DFT results

[HSE06 on r²SCAN geometries] low-density a-InGaZnO₄ model with ρ = 5.24 g·cm⁻³, O atom (bonded to 1 In, 2 Ga and 1 Zn at 1.87 to 2.37 Å), sample 6, generated by quenching, no defect introduced (remark: such values missed their lab check; a learned potential made the glass; the sign means little, as η is near 1): ¹⁷O QCC (C_Q) = -2.80 MHz
[ωB97X-D3(BJ)] gaseous GaMeBr2, name: dibromo(methyl)gallium: internuclear separation R(Ga–C) = 1.944 Å, r(Ga-Br) (center to ligand) = 2.273 Å, Br–Ga–Br angle = 114 degrees, smallest ∠(Br–Ga–C) = 122 degrees, ∠(Br–Ga–C)_max = 123 degrees
[DFT-PBEsol] Cl at the Mo Σ3 (111) symmetric tilt GB with [11̄0] tilt axis (bcc), solute coverage of one atom per 0.69 nm² (remark: only its sign in r2SCAN was checked against measurements): Rice-Wang ΔW_sep per solute, no solute migration to a better surface site after cleavage (< 0 embrittling) = -3.48 eV
[ωB97M-V//ωB97X-D3(BJ)] gaseous Sc(OMe)2, name: dimethoxoscandium (remark: not checked against measurements): IE_v = 5.78 eV, adiabatic ionization energy (AIE) = 5.68 eV, EA_v = 0.60 eV, adiabatic EA = 0.68 eV, vertical electron detachment energy of the anion = 0.67 eV
[RPBE-D3//r²SCAN+rVV10] Hf(NEtMe)4 adsorbed on a free monolayer of WSe2, adsorbed as the whole molecule, 0.66 per square nanometre (remark: not checked against measurements): ΔE_ads (negative means binding) = -1.04 eV
[optB88-vdW//r²SCAN+rVV10] amorphous MoO3 with 4.1 OH per nm² (a model of molybdenum's native oxide), reaction Ru(tmm)(CO)3 → Ru(tmm)(CO)2* + CO (Ru(tmm)(CO)3 = tricarbonyl(trimethylenemethane)ruthenium) at a full inhibitor layer of 3-hexyne (bound by hexyne + H* → C6H11*; 2.7 per nm²), 1.46 nm² cell (remark: not checked against measurements; one patch of a glass that a learned potential made): adsorbed-product state energy with respect to the isolated reactants = 0.91 eV, reaction energy including product desorption, relative to the separated reactants = 1.08 eV
[TASK on r²SCAN+rVV10 geometries] short-circuited SrRuO₃/PbTiO₃/SrRuO₃ (001) capacitor with a tetragonal P4mm film and SrO-terminated electrodes, 17 cation planes thick, ending in TiO2, cubic perovskite SrRuO3 strained to fit the film, abrupt single-domain model, with Zr in place of all the outermost cations at its top interface, polarized toward the top interface (remark: not checked against measurements; sensitive to spin; a band edge is near the Fermi level in r2SCAN+rVV10, so carriers may spill into the film): out-of-plane electric field Ez inside the film (negative if antiparallel to P) = -5.1 MV/cm
[G₀W₀@r²SCAN + r²SCAN relaxation energies] alpha-quartz SiO2 [P3221], F on O's site (remark: the host's gap may be too narrow; the carriers probably lie mostly on the host's atoms; not converged with the cell's size; not checked against measurements): (+/-) level relative to the valence band maximum = 6.47 eV